DFT results

PbVS3 (Cmc21, no. 36), spins antiparallel between neighbouring (100) planes / LC-ωPBE / maximum local spin moment: 1.088 μ_B
AcFeO6Br (P312, no. 149), with the lattice vectors of AcFeO6I / HSE12 (remark: doubtful) / net spin moment: 0.22 μB per atom
FeAu2In (Pmmm, no. 47), [100] axis strained uniaxially by +3% / vdW-DF-C09 / near-Fermi-level density of states (DOS, window half-width ≈ 0.4 eV): 0.764 states/eV per atom / maximum local spin moment: 2.631 μ_B
SrSnSe3 (Pm-3m, no. 221) / PBEsol / near-Fermi-level density of states (DOS, window half-width ≈ 0.2 eV): 0.492 states/eV per atom